Calculated properties

With r2SCAN+rVV10 on rescaled r2SCAN geometries, we obtain for B bound to the Ir vacancy in tetragonal iridium oxide (P42/mnm, tetragonal) (B coordination: 3 O, incl. E_f(V_Ir) vs. elemental Ir, B source: B2H6, H2 released) (remark: not checked against measurements) a solution energy (without zero-point energy) of -1.42 eV and a solution energy (with zero-point energy from r2SCAN) of -1.71 eV.

Calculations on a Cl atom (bonded to Ta, and to Al of the surface; Cl-Ta 2.46 Å, Cl-surface Al 2.59 Å) of intact adsorbed TaCl5 on bare Al(111) (coverage 0.91 per nm²) with PBEsol ΔSCF on r2SCAN+rVV10 geometries (remark: not checked against measurements) yield a core-level Cl 2p3/2 binding-energy shift (relative to Cl bonded to Ta in gaseous TaCl5, a mean over 5 such atoms, after adding the adsorbate-free surface's work function) of -3.38 eV.

Calculations on an O vacancy (charge +2; 1.5 Å into the amorphous SiO2 from the interface at the C face (000-1) of 4H-SiC; nearest its centre are O at 1.8 Å, Si at 2.2 Å and Si at 2.2 Å) in a stack of nitrided SiO2 on the polar faces of 4H-SiC with PBEsol on HSE06 geometries (remark: atoms' shifts narrowly missed their lab check; one small model of the interface) yield an initial-state Si 2p binding-energy shift caused by the defect (one atom 3.4 Å from the defect's centre) of 1.22 eV, an initial-state Si 2p binding-energy shift caused by the defect (one atom 3.7 Å from the defect's centre) of 0.95 eV, an initial-state N 1s binding-energy shift caused by the defect (one atom 4.0 Å from the defect's centre) of 0.81 eV, an initial-state O 1s binding-energy shift caused by the defect (one atom 4.0 Å from the defect's centre) of 1.05 eV and an initial-state O 1s binding-energy shift caused by the defect (one atom 4.1 Å from the defect's centre) of 1.31 eV.

With RPBE//r2SCAN+rVV10, we obtain for the reaction AlCl3(g) → AlCl2* + Cl* (dissociative adsorption; AlCl2 goes to the N atom and Cl to the Ga atom) at two top atoms that face each other across a trough (bare Ga and bare N) on clean GaN(10-10) (1.32 nm² cell) (remark: not checked against measurements) an adsorption energy before reaction (negative if bound) of -2.00 eV and a reaction energy (from the separated reactants to the product) of -1.90 eV.

Calculations on a single F adatom on bare InAs(110) with HSE06//r2SCAN+rVV10 (remark: the same calculation in r2SCAN+rVV10 missed its lab check on barriers; the program warned about an electronic state) yield a hopping diffusion barrier in the easiest direction of 0.546 eV.

Calculations on the elementary step SiH2I2* → SiH2I* + I* on NiSi(111) (Ni/Si termination, PF3 precoverage 2.6 nm⁻²) (A = 1.16 nm²) with harmonic transition-state theory on rev-vdW-DF2 (remark: this method missed its lab check on clean surfaces' barriers; the layer rearranges into a higher form than its reference, and a lower one may exist) yield a log10 of the backward rate constant in s⁻¹ (300 °C, per site at unit coverages) of -4.5.

With r2SCAN+rVV10, we obtain for the reaction Si-O + HBr → Si-Br + H-O of one molecule with one Si-O bond in BPSG with an atomic ratio B:P:Si = 3:2:14 (modeled as Si28B6P4O75) (averaged over 3 representative bonds) (remark: barely checked against measurements; the glass is a bond-switching model; probably about 0.2 eV too low, to judge by coupled cluster on molecules; at some sites the attacked bond doesn't fully break) a transition-state energy (relative to the free gas and the empty glass) of 1.69 eV and an activation barrier (from the molecule's lowest state beside the bond) of 2.02 eV.

With LAK on r2SCAN geometries, we obtain for a Zn atom (bonded to 4 O at 1.94 to 2.04 Å) in a-InZnO (In:Zn = 1:5) (defect-free, melt-quenched sample 6) (remark: such values missed their lab check; a learned potential made the glass) a quadrupole coupling C_Q of ⁶⁷Zn of 12.5 MHz.

Calculations on clean MgO(100) with adsorbed NF3 (molecular adsorption, coverage 0.71 nm⁻²) with rev-vdW-DF2//r2SCAN+rVV10 (remark: not checked against measurements; at best metastable, as a reacted form is lower in r2SCAN+rVV10) yield an adsorption energy (negative if bound) of -0.22 eV.

Calculations on Ca segregant at the coincidence interface between Cu(111) and β-Si3N4(0001) (1 solute per 0.50 nm², 9:1 surface unit cell match, twist angle 0°, Si3N4 strain -0.3% and -0.3%) with DFT-r2SCAN (remark: not checked against measurements; an idealized interface, with no sites tried inside the Si3N4) yield a segregation energy from a substitutional site in bulk Cu (negative if bound) (most stable site) of -2.33 eV.

Calculations on a Ga atom (bonded to 5 O at 1.83 to 2.25 Å) in a-GaZnO (Ga:Zn = 5:1) (defect-free, melt-quenched sample 4) with r2SCAN with semicore states (remark: such values missed their lab check; a learned potential made the glass) yield a quadrupole coupling C_Q of ⁷¹Ga of 26.1 MHz.

With optB88-vdW//rev-vdW-DF2, we obtain for the reaction Rh(C2H4)2(Cp)* + O* → Rh(cyclo[CCHCHCHCH])(C2H4)2* + OH* on Rh(100) (remark: the same calculation in rev-vdW-DF2 missed its lab check; an adsorbate's ring lies on the surface, and has nearly left its metal) an activation barrier from the separately adsorbed reactants of 1.12 eV.

Calculations on vacancy-mediated chromium diffusion in tetragonal Nb4N3 (I4/mmm, tetragonal) (substituting for Nb, as a complex with a vacant Nb site) with RPBE on r2SCAN geometries (remark: not checked against measurements; activation energies built on it missed their lab check) yield a migration barrier (within the (001) plane) of 3.13 eV, a upper bound on the migration barrier (in all three dimensions) of 3.74 eV and a top of the highest hop in which the guest moves (above the lowest guest-vacancy pair) of 1.66 eV.

Calculations on a gallium atom occupying a titanium lattice site in rutile titanium dioxide (P42/mnm, tetragonal) (total spin moment of 1 μB in the 0 charge state and 0 μB in the -1 charge state) with DD-r2SCAN (remark: depends on the cell's size; from an extrapolated curve; such values missed their lab check) yield a relaxation energy (charge 0, from the geometry of charge -1) of 1.17 eV and a Huang Rhys factor (charge 0, from the geometry of charge -1) of 35.

With LAK on r2SCAN geometries, we obtain for an O atom (bonded to 1 In, 1 Ga and 1 Zn; 2.87 Å from the defect) at interstitial H (charge -1; as H on metal; nearest metals Ga at 1.7 Å, Ga at 1.8 Å, Ga at 2.7 Å, Ga at 2.9 Å and Zn at 3.2 Å) in amorphous In-Ga-Zn oxide (In:Ga:Zn = 1:4:1) (remark: such values missed their lab check; a learned potential made the glass; usually not the lowest form at this charge) a quadrupole coupling C_Q of ¹⁷O of 4.68 MHz.

Calculations on the aqueous oxidation of the Si-C bond of Si(OSiH3)(OH)2-CH3 (a cluster model of a low-k organosilicate) by HO2⁻ (3 further explicit waters, etchant at 1 mol/L, multistep oxidation) with ωB97M-V/SMD//B3LYP-D4 (remark: this method missed its lab check; probably too high, as this functional overestimates saddles with a long O-O bond) yield a Gibbs energy of the second transition state relative to the separated reactants (C-O forms, Si-C breaks, O-O breaks and H transfer, 25 °C) of 119.4 kJ/mol.

Calculations on an O atom (neighbours Ga at 1.89 Å (which has 4 O), Zn at 1.97 Å (4 O), Zn at 2.01 Å (4 O), In at 2.25 Å (6 O); 3.89 Å from the defect) at an O vacancy (charge +2; the missing O was bonded to 1 In, 1 Ga and 1 Zn; nearest metals Zn at 2.7 Å, Zn at 2.7 Å, Ga at 2.8 Å, In at 3.1 Å and Ga at 3.6 Å) in amorphous indium gallium zinc oxide with an atomic ratio of In:Ga:Zn = 2:1:2 (broadened by 1 eV, energy scale aligned to the experimental peak of ZnO) with r2SCAN with a full core hole (remark: such values missed their lab check; a learned potential made the glass; includes a lasting rearrangement of the glass) yield an onset of the O K-edge absorption (where the cross-section reaches 0.25 Mb) of 532.44 eV, a centroid of the O K-edge absorption (over 528 to 548 eV) of 538.41 eV, a peak energy of the O K-edge absorption (1st of 2 peaks) of 535.2 eV and a peak energy of the O K-edge absorption (2nd of 2 peaks) of 539.2 eV.

Calculations on the reaction O-GaMe2* + glycol → O-GaMe(OCH2CH2OH)* + CH4 (co-reactant's ligand exchange; following O-H* + GaMe3 → O-GaMe2* + CH4; the grafted Ga is bonded to one O and one OH of the surface) on (101) face of α-cristobalite (SiO2) bearing 4.9 single silanols (≡Si–OH) per square nanometre (simulation cell of area 1.63 nm²) with r2SCAN+rVV10 yield a zero-point correction to the activation barrier (from the adsorbed state) of -0.19 eV, a zero-point correction to the transition-state energy (relative to the separated reactants) of -0.17 eV and a zero-point correction to the reaction energy (from the separated reactants to the separated products) of -0.07 eV.

Calculations on an O atom (bonded to 3 Ga; 2.74 Å from the defect) at an O vacancy holding one H (charge -1; as H on metal; the missing O was bonded to 1 In and 2 Ga; nearest metals Ga at 1.6 Å, Ga at 2.0 Å, In at 2.2 Å, Ga at 3.3 Å and Ga at 3.3 Å) in a-InGaO (In:Ga = 1:5) with DFT-r2SCAN (remark: such values missed their lab check; a learned potential made the glass; metals trap two of the electrons, and in HSE06 such forms are almost never as stable as charge +1) yield a quadrupole coupling C_Q of ¹⁷O of 4.53 MHz and a field-gradient asymmetry η of 0.25.

Calculations on an ordered monolayer of the carboxylic acid C13H26O2 (R-COOH → RCOO* + ½ H2, R = dodecyl) on adsorbate-free Pt(111) surface (packing density 3.75 molecules/nm², 1 per supercell) with rev-vdW-DF2 (remark: this kind of calculation missed its lab check; such tilts were far too large) yield a tilt of the tails from the surface normal of 50 degrees.

Calculations on a manganese atom occupying a silicon lattice site in beta-silicon carbide (3C polytype, charge -2, spin 5/2, about Td symmetry, nucleus: Si with 4 C at 1.82 to 1.90 Å, 3.08 Å from the atom with the most spin, mean of 12 alike) with DD-PBE0 on HSE06 geometries yield a net spin on the atom (in its Voronoi cell) of 0.027 electrons.

With optB88-vdW on rev-vdW-DF2 geometries, we obtain for an ordered monolayer of the amine C10H6F17N (R-NH2 → RNH2*, R = 1H,1H,2H,2H-perfluorodecyl) on bare α-Al2O3(1-102) (remark: not checked against measurements; a small difference, which magnifies errors) a reaction energy per added molecule (on going from 2.05 to 2.74 per nm², negative if favourable) of -2.8 eV and a reaction energy per added molecule (on going from 2.74 to 3.08 per nm², negative if favourable) of -2.8 eV.

With LAK on r2SCAN geometries, we obtain for an O atom (bonded to 1 Ga and 2 Zn; 3.95 Å from the defect) at an O vacancy holding two H (charge +2; as one H on metal and a hydroxyl; the missing O was bonded to 2 Ga and 1 Zn; nearest metals Ga at 1.8 Å, Ga at 1.9 Å, Zn at 2.6 Å, Zn at 3.2 Å and Ga at 3.4 Å) in amorphous indium gallium zinc oxide with an atomic ratio of In:Ga:Zn = 1:3:6 (remark: such values missed their lab check; a learned potential made the glass) a quadrupole coupling C_Q of ¹⁷O of 4.35 MHz.

With r2SCAN+rVV10, we obtain for the reaction N-H* + HfBr4 → N-HfBr3* + HBr (first ligand exchange) on β-Si3N4(0001) surface with 6.0 NH2/nm² and 6.0 NH/nm² (surface supercell of 1.50 nm²) a length of the new Hf-N bond in the product of 2.06 Å.

Calculations on the ionization of the monoanion [Cd(C2H5O7P2)(H2O)4]⁻ to the dianion [Cd(C2H4O7P2)(H2O)4]²⁻ and H⁺ in aqueous media (ligand, in any protonation state: 1-hydroxyethane-1,1-diphosphonate) with ωB97M-V/C-PCM//B3LYP-D4 with no outer waters and a literature proton hydration energy (remark: the same calculation in ωB97M-V/SMD missed its lab check) yield a pKa at 25 °C of 13.5.

With r2SCAN with semicore states, we obtain for a Zn atom (bonded to 4 O at 1.92 to 2.11 Å) in amorphous In-Zn oxide (In:Zn = 1:3) (defect-free, quenched sample 5) (remark: such values missed their lab check; a learned potential made the glass) a quadrupole coupling C_Q of ⁶⁷Zn of 24.6 MHz.

With DFT-PBEsol, we obtain for planar-constrained hexagonal h-AlN with 16.7% of the cations replaced by Be and 16.7% by Ge (fully relaxed, single Al32Be8Ge8N48 SQS) (remark: not checked against measurements) a lattice constant a of 3.228 Å and a lattice constant c of 4.288 Å.

With DFT-r2SCAN, we obtain for an extra Ti atom in hydrogenated amorphous silicon nitride (SiN:H) with 20% H (charge +2, Fermi level at mid-gap, mean over cells' lowest sites) (remark: not checked against measurements; the glass is a bond-switching model) a solution energy (against bulk Ti) of 0.78 eV and a solution energy (against a free Ti atom) of -3.86 eV.

Calculations on GaSb (F-43m) with N replacing 3.12% of the Sb atoms (5.5×10²⁰ cm⁻³) (ordered doping with neutral centers, lattice parameters constrained to undoped r2SCAN+rVV10 values, excluding spin-orbit coupling) with DFT-r2SCAN (remark: not checked against measurements; the doped cell is a semimetal) yield a shift of the valence band edge on doping (aligned at the host's cores) of -0.054 eV, a spectral weight kept by the valence band edge of 91 % and a share of the valence band edge on N of 1.2 %.

Calculations on vacant Ga site near the interface of pseudomorphic Al0.25Ga0.75N on GaN(0001) (Al0.25Ga0.75N side of interface 2, which is the N-polar (000-1) face of GaN, 6.1 Å in, 4 N nearest neighbours) with DFT-HSE06 (remark: one site in one model; this method missed its lab check) yield a transition level above valence band of Al0.25Ga0.75N (-1/-2) of 1.93 eV, a transition level below conduction band of Al0.25Ga0.75N (-1/-2) of 1.78 eV, a transition level above valence band of GaN (-2/-3) of 2.09 eV, a transition level below conduction band of GaN (-2/-3) of 1.12 eV, a transition level above valence band of Al0.25Ga0.75N (-2/-3) of 2.35 eV and a transition level below conduction band of Al0.25Ga0.75N (-2/-3) of 1.36 eV.

Calculations on a defect pair of a boron atom occupying an aluminum lattice site and a boron atom occupying an aluminum lattice site in 2H-aluminum nitride (charge +1, C1 symmetry, local vibrational mode: the highest of 2) with DFT-r2SCAN yield a share of the mode's kinetic energy (on the defect's B with the shorter distance to its nearest N) of 0.59, a share of the mode's kinetic energy (on an N 1.53 Å from the defect's B, the highest in share of 3 such) of 0.13, a share of the mode's kinetic energy (on an N 1.53 Å from the defect's B, the 2nd highest in share of 3 such) of 0.08, a share of the mode's kinetic energy (on an N 1.53 Å from the defect's B, the 3rd highest in share of 3 such) of 0.03 and an angle of the motion from the c axis (for the defect's B with the shorter distance to its nearest N) of 80 degrees.

With DFT-HSE06, we obtain for N on O's site next to Ta on Sn's site in rutile SnO2 (P42/mnm) (in its lowest form at each charge) (remark: the pair may not be bound; the supercell may bias an open shell's anisotropy; not checked against measurements) a lowest principal value of the elastic dipole (positive if it expands the crystal) (charge +1, Fermi level at the valence band top) of -0.9 eV, a middle principal value of the elastic dipole (positive if it expands the crystal) (charge +1, Fermi level at the valence band top) of 1.5 eV and a highest principal value of the elastic dipole (positive if it expands the crystal) (charge +1, Fermi level at the valence band top) of 2.3 eV.